First-principles data

At the r2SCAN-D4/SMD//B3LYP-D4 level, hydrolysis of the Si–O bond in the SiO2 cluster model Si(OH)F2-OSiH3 by H2O in aqueous solution (pure water, 4 explicit water molecules added, via the associative pathway) (remark: this method missed its lab check) shows a ΔG(separated reactants → reactant complex) at 25 °C of 11.0 kJ mol⁻¹, a ΔG_TS1 relative to the sum of the isolated reactants (Si–O bond making, T = 25 °C) of 27.5 kJ mol⁻¹, a free energy of intermediate 1 (adduct) at 25 °C with respect to the separated reactants of 15.3 kJ mol⁻¹, a ΔG of TS2 vs. separated reactants (H transfer, 25 °C) of 15.9 kJ mol⁻¹, a relative free energy at 25 °C of the adduct formed as the second intermediate, with the sum of the isolated reactants set to zero of 9.5 kJ mol⁻¹ and a Gibbs free energy change at 25 °C from the isolated reactants to the third transition state (transfer of hydrogen) of 31.8 kJ mol⁻¹. According to binary-encounter-Bethe (BEB) theory on G0W0 levels//ωB97X-D3(BJ), gaseous Y(iPr-fmd) (name: (N,N'-diisopropylformamidinato)yttrium) (remark: not checked against measurements) has a maximum total ionisation cross section by electron impact of 31.0 Å² and a position of the maximum in the electron ionisation cross-section of 66 eV. According to HISS, V_OH defect (one H inside an O vacancy) in a-In-Ga-Zn-O with In:Ga:Zn = 4:1:1 (remark: a learned potential made the glass; not checked against measurements) has a σ over sites of the H insertion energy per atom, from H2 gas into the vacancy, empty charge state 0, filled charge state +1, EF = CBM of 0.19 eV. At the r2SCAN ΔSCF on r2SCAN+rVV10 geometries level, an F atom (bonded to Hf of the surface; F-surface Hf 1.99 Å) of reacted NF3 (split into NO (with O from the slab, on O) and 3 × F (on Hf)) on hydroxylated monoclinic HfO2(001), with 7.6 bridging OH per nm² (coverage 0.95 per nm²) (remark: not checked against measurements; other products may be lower) shows a F 1s XPS chemical shift referenced to the F atom bonded to N in the free NF3 molecule of -5.70 eV, an initial-state contribution to the fluorine 1s chemical shift from fluorine bonded to nitrogen in NF3 vapour of -3.89 eV and a screening contribution to the F 1s binding energy shift with respect to F bound to N in gaseous NF3 of -1.81 eV. According to PBEsol ΔSCF on r2SCAN geometries, Ca on Ga's site next to F on N's site in wurtzite GaN (P63mc) (charge -1, atom: N with 3 Ga at 1.87 to 1.90 Å and 1 Ca at 2.26 Å, 2.3 Å from the defect) (remark: such values missed their lab check) has a N 1s core-level shift relative to the perfect crystal of -1.26 eV. According to RPBE//rev-vdW-DF2, the reaction Al(CH3)2Cl* → Al(CH3)Cl* + CH3* on Al-terminated γ-TiAl(110) precovered with 8.8 CH3 per nm² (1.37 nm² cell) (remark: the layer has a lower arrangement that the search missed; the barrier may be too high, as the path starts above the reactants' lowest state; the saddle has no imaginary mode on a rigid slab; the surface itself rearranges; counts from the reactant's rearranged layer; the top may be too high, as its layer is in a higher form than the reactant's; the search may have missed a lower arrangement of the layer; may include a further rebuilding of the surface; the layer is metastable; any barrier to entering the layer is left out; DFT didn't follow the whole path) has an Ea,app (from the gas-phase reactant) of 2.01 eV. According to RPBE//rev-vdW-DF2, acac loss from adsorbed Rh(acac)(CO)2, giving Rh(CO)2* and acac*, over Rh(111) at a precoverage of 6.4 CH3 per nm² (1.57 nm² cell, acac: acetylacetonate) (remark: DFT didn't follow the whole path) has an Ea from the adsorbed reactant of 4.16 eV and a change in transition-state energy from the clean surface, with both energies relative to the gas of 3.69 eV. At the binary-encounter-Bethe (BEB) theory on Hartree-Fock orbitals with an ωB97M-V threshold level, gaseous Ru(NH2) (name: amidoruthenium) (remark: not checked against measurements) shows a total cross section for ionization by electron impact at 8 eV of 0.116 Å². According to optB86b-vdW on r2SCAN geometries, Re migration by the vacancy mechanism in Ru2Al3 (I4/mmm) (on Al's site, paired with a vacancy of Al, rich limits set by the pure elements or spontaneous vacancies, ignoring other compounds) (remark: the same calculation in r2SCAN missed its lab check; diffusion in real samples may be far faster) has an activation energy of diffusion with equilibrium vacancies, Ru-rich of 2.56 eV and an activation energy of diffusion with equilibrium vacancies, Al-rich of 3.67 eV. At the LC-ωPBE-D3(BJ)/SMD//B3LYP-D4 level, the aqueous cleavage of the Hf-O bond of Hf(OH)3-OY(OH)2(H2O) (a cluster model of doped or mixed HfO2) by H3PO4 (3 further explicit waters, etchant at 1 mol/L, a path on which the metal first binds the new group) (remark: this method missed its lab check; the change with temperature is unreliable; the metal has fewer neighbors than in many solids, so may react far more easily than its film; the metal may hold too few waters; ωB97M-V's barriers on metals are below measured ones; forms with a further bridge, which can be much lower, were left out) shows a log10 k (Eyring, per bond, k in s⁻¹, 80 °C, 1 M etchant) of 5.1 and a log10 k (Eyring, per bond, k in s⁻¹, 160 °C, 1 M etchant) of 6.5. According to GGA-PBEsol, BP (F-43m) (under uniaxial tension along [110], all other stress components relaxed) (remark: the same calculation in r2SCAN missed its lab check; in r2SCAN an instability sets in before the peak) has a theoretical tensile strength, taken at the first true-stress peak of 43.4 GPa. At the RPBE//r2SCAN+rVV10 level, the reaction Zr(CH3)3* + F* → Zr vacancy + ZrF(CH3)3(g) at a top Zr atom (originally bonded to 6 F; already out on the surface, 6.4 Å from its lattice site) on F-covered monoclinic ZrO2(-111), 18.0 F atoms/nm² (on a reconstructed surface, cell area 1.33 nm²) (remark: not checked against measurements; the last uptake includes an O atom's return to its site; the surface has many rebuilt forms, and lower ones may exist; the surface is metastable, as it has a lower form) shows a desorption energy of the volatile etch product of 0.59 eV. According to r2SCAN+rVV10, a substitutional Au impurity at the Mo site (AuMo) in 2H-MoSe2 (P63/mmc) (remark: this charge state isn't settled) has a Bader charge on Au for defect charge state q = -2 of 0.05 e. At the CCSD(T)//ωB97X-D3(BJ) level, the gas-phase dissociation InMe2(tBu) → InMe(tBu) + CH3 (remark: not checked against measurements) shows a bond cleavage energy at 0 K of 2.64 eV. At the r2SCAN ΔSCF on r2SCAN+rVV10 geometries level, an O atom (bonded to C and Si, and to Cu of the surface) of intact adsorbed SiPh(OMe)3 on adsorbate-free Cu(111) (adsorbate coverage of 0.67 per nm²) (remark: not checked against measurements) shows a core-level O 1s binding-energy shift (relative to O bonded to C and Si in gaseous SiPh(OMe)3, after adding the adsorbate-free surface's work function) of -0.14 eV, an initial-state part of the O 1s shift (relative to O bonded to C and Si in gaseous SiPh(OMe)3, after adding the adsorbate-free surface's work function) of 2.09 eV and a final-state (screening) part of the O 1s shift (relative to O bonded to C and Si in gaseous SiPh(OMe)3, after adding the adsorbate-free surface's work function) of -2.23 eV. At the r2SCAN+rVV10//rev-vdW-DF2 level, the surface reaction SiCl2OCH(CH3)2_ads → CH3CH(CH3)O_ads + SiCl2_ads at the Si/Ti-terminated (0001) surface of Ti5Si3 (remark: not checked against measurements; run without spin, with rev-vdW-DF2's change with spin added; the program warned about an electronic state) shows an energy change of the surface reaction, each species adsorbed on its own of -1.14 eV. According to r²SCAN, Na on Ca's site next to Y on Ca's site in CaF2 (Fm-3m) (in its lowest form at each charge) (remark: not checked against measurements) has a minimum principal component of the elastic dipole tensor for q = 0 (positive = expansive) of 0.2 eV, a P2 (q = 0), elastic dipole tensor eigenvalue with P1 ≤ P2 ≤ P3 (positive for expansion) of 0.2 eV and a largest principal value of the elastic dipole tensor in charge state 0 (positive for lattice expansion) of 0.4 eV. According to r²SCAN, a Ga atom (neighbours O at 1.83, 1.85, 1.89 and 1.94 Å; nearest metal Ga at 3.13 Å; 4.45 Å from the defect) at an O vacancy (charge +1; the missing O was bonded to 2 Ga and 1 Zn; nearest metals Ga at 1.7 Å, Ga at 2.5 Å, Zn at 2.6 Å, Ga at 2.9 Å and Ga at 3.5 Å) in amorphous In-Ga-Zn oxide (In:Ga:Zn = 1:4:1) (remark: a learned potential made the glass; it may ionize in a larger cell; this form is never the stable one in HSE06) has a s-like net spin within the atom's PAW radius of 0.009 electrons, a p-electron spin moment of the atom within its PAW sphere of 0.006 electrons and a d component of the site-projected spin magnetisation (PAW sphere) of 0.001 electrons. At the ωB97M-V//ωB97X-D3(BJ) level, electron-impact ion-pair formation from gas-phase Sc(CH(CH3)2)Cl2, e⁻ + Sc(CH(CH3)2)Cl2 → ScCl2⁻ + (CH3)2CH⁺ + e⁻ (remark: not checked against measurements; unsure, as CCSD(T) disagrees) shows a thermochemical threshold at 0 K of 8.32 eV. At the r2SCAN ΔSCF level, a Hf atom (bonded to 7 O at 2.01 to 2.30 Å; 3.1 Å from the defect's centre; 3.1 Å into the monoclinic HfO2(010) from the electrode's outer plane) at interstitial H (2.1 Å into the monoclinic HfO2(010) from the electrode's outer plane) in a stack of O-enriched TiN(001)/monoclinic HfO2(010)/TiN(001) heterostructure (O excess of 7.5 nm⁻²) (remark: atoms' shifts narrowly missed their lab check; one small model of the interface; the shift's zero is unsure by a few tenths of an eV; the frozen core made Hf's shifts 21% too large in test molecules) shows a ΔBE(Hf 4f) vs. the defect-free m-HfO2(010) mean at 3–5.5 Å from the metal of -0.01 eV. According to r²SCAN, an O atom (bonded to 3 In and 1 Zn at 1.94 to 2.28 Å) in amorphous mixed oxide of indium, gallium and zinc in the atomic proportions 2:1:2 (no defects, quench #6) (remark: such values missed their lab check; a learned potential made the glass) has a C_Q (e²qQ/h) of ¹⁷O of -2.26 MHz and an EFG tensor asymmetry of 0.66. According to LAK on r2SCAN geometries, an O atom (bonded to 1 Ga and 3 Zn; 3.03 Å from the defect) at an O vacancy holding two H (charge +2; as one H on metal and a hydroxyl; the missing O was bonded to 2 Ga and 1 Zn; nearest metals Ga at 1.9 Å, Ga at 1.9 Å, Ga at 3.5 Å, Zn at 3.8 Å and Ga at 3.8 Å) in amorphous Ga-Zn oxide (Ga:Zn = 1:1) (remark: such values missed their lab check; a learned potential made the glass; includes a lasting rearrangement of the glass) has a C_Q (e²qQ/h) of ¹⁷O of 2.35 MHz. At the harmonic transition-state theory on r2SCAN+rVV10//rev-vdW-DF2 level, the reaction Zr(cyclo[CCHCHCHCH])CpCl2* → ZrCpCl2* + cyclo[CCHCHCHCH]* on Si-terminated ZrSi2(021) (axes c < a < b) (remark: the same calculation in rev-vdW-DF2 missed its lab check on barriers; the saddle has no imaginary mode on a rigid slab; the barrier may be too low, as DFT didn't follow the whole path; DFT didn't follow the whole path) shows a log10 of the forward rate coefficient in s⁻¹ at 200 °C of -3.2, a log10 of the forward rate coefficient in s⁻¹ at 300 °C of -0.4, a log10 of the forward rate coefficient in s⁻¹ at 400 °C of 1.7 and a log10 of the reverse rate constant in s⁻¹ at 300 °C, per site at unit coverages of -3.8. At the HSE06 ΔSCF on r2SCAN+rVV10 geometries level, a surface O atom (bonded to O and 5 La; 3.4 Å below the adsorbate-free surface's top heavy atom) beside reacted Cl2 (split into 2 × Cl (on La)) on hydroxylated hexagonal La2O3(0001), with 10.0 OH per nm² (coverage 0.83 per nm²) (remark: its lab check passed, but had no case like this; one of several forms of this termination; the surface is metastable, as it has a lower form; other products may be lower; a little less sure, as it converged slowly) shows an O 1s BE (vs. E_vac of the adsorbate-free surface, one-point calibration to experiment) of 534.95 eV. At the r2SCAN with half a core hole level, an O atom (neighbours Ga at 1.79 Å (which has 4 O), Ga at 1.83 Å (4 O), In at 2.08 Å (5 O)) in non-crystalline In-Ga oxide of metal composition In:Ga = 1:2 (non-defective cell, melt-quench realization 7, spectrum broadened by 1 eV, photon energies calibrated using the experimental ZnO peak) (remark: not checked against measurements; a learned potential made the glass) shows an O K-edge XANES peak height (absolute cross section, peak 1 of 4) of 1.01 Mb, a cross section at the 2nd of 4 maxima in the O K-edge NEXAFS of 1.05 Mb, an O K-edge XANES intensity at the top of peak 3 of 4 (as a cross section) of 1.02 Mb and a σ_peak (O K-edge, peak 4 of 4) of 0.52 Mb. According to RPBE//rev-vdW-DF2, AlCl3F(ads) → AlCl3(ads) + F(ads) on Al-terminated D023-ZrAl3(110) has an Ea from the adsorbed reactant of 0.09 eV. According to HSE06 ΔSCF on r2SCAN+rVV10 geometries, an O atom (in C2H3O2; bonded to C; accepting 2 H bonds from O) of reacted acetic acid (split into C2H3O2 (on Zr) and H (on O)) on hydroxyl-covered monoclinic ZrO2(001) with a bridging OH density of 7.5 × 10¹⁴ cm⁻² (adsorbate coverage of 0.93 per nm²) (remark: its lab check passed, but had no case like this; other products may be lower) has an O 1s BE (vs. E_vac of the adsorbate-free surface, one-point calibration to experiment) of 536.54 eV and an O 1s CLS relative to the substrate component of 1.49 eV. At the r2SCAN with half a core hole level, an O atom (neighbours In at 2.01 Å (which has 4 O), In at 2.07 Å (6 O), In at 2.14 Å (5 O)) in non-crystalline In-Zn oxide of metal composition In:Zn = 2:1 (non-defective cell, melt-quench realization 2, spectrum broadened by 1 eV, photon energies calibrated using the experimental ZnO peak) (remark: not checked against measurements; a learned potential made the glass) shows an O K-edge XANES peak height (absolute cross section, peak 1 of 4) of 0.90 Mb, a cross section at the 2nd of 4 maxima in the O K-edge NEXAFS of 0.82 Mb, an O K-edge XANES intensity at the top of peak 3 of 4 (as a cross section) of 0.72 Mb and a σ_peak (O K-edge, peak 4 of 4) of 0.48 Mb. According to HSE06 ΔSCF on r2SCAN+rVV10 geometries, a C atom (in C3H8N; bonded to 3 H and N) of the adsorbed product of the step Hf(NEtMe)4 → Hf(NEtMe)3* + NEtMe* on bare Ge(100), with buckled dimers (p(2×2)) (coverage 0.78 per nm²) (remark: not checked against measurements; the product may have lower forms) has a core-level C 1s binding-energy shift relative to C bonded to 3 H and N in gaseous Hf(NEtMe)4, a mean over 4 such atoms of -0.69 eV. At the RPBE//r2SCAN+rVV10 level, S-covered 4H-SiC(11-20) (bare starting surface, 0.9 S nm⁻²) (1.07 nm² supercell) (remark: r2SCAN+rVV10 missed its lab check on level shifts) shows a vacuum level shift relative to the unmodified surface, referenced to the electrostatic potential deep in the slab of 0.04 eV. At the HSE06 ΔSCF on r2SCAN+rVV10 geometries level, a C atom (in C16H36MgN4; bonded to 3 H and C; C-C 1.50 Å; one of 2 alike) of reacted bis(N,N'-diisopropylacetamidinato)magnesium (turned into C16H36MgN4 (with H2 from the slab, on O)) on (101)-oriented α-cristobalite SiO2 with a single-silanol surface concentration of 4.9 × 10¹⁴ cm⁻² (adsorbate coverage of 0.61 per nm²) (remark: not checked against measurements; other products may be lower) shows a core-level C 1s binding-energy shift (relative to C bonded to 3 H and C in gaseous Mg(iPr-amd)2, C-C 1.51 Å) of 1.14 eV. According to DD-PBE0 on HSE06 geometries, the P–P complex (PIn–PIn) in zinc blende InP (F-43m) (charge -1, spin 1/2, about C1 symmetry, nucleus: In with 4 P at 2.55 to 2.57 Å, 3.74 Å from the atom with the most spin) (remark: this charge is never the stable one; the isotropic part lacks core polarization) has an isotropic hyperfine coupling constant a_iso for ¹¹⁵In of 235 MHz and an axial hyperfine parameter b for indium-115 (with A∥ = a + 2b) of 6.36 MHz.